Simulation summary

a single Mo adatom on W(110) with 0.25 ML Zn substituted into the top layer was studied in r²SCAN+rVV10 (remark: the added element's arrangement is assumed), where its d_min(adatom–W) at the saddle point of the lowest-energy hopping path equals 2.31 Å, its perpendicular height at the transition state for the most favourable hop, referenced to the clean surface's highest atom equals 1.61 Å, its Bader charge at the saddle point for the most favorable hop equals 0.05 e and its adatom local spin magnetic moment, magnitude, by Hirshfeld analysis at the saddle of the minimum-barrier hop equals 1.29 μ_B.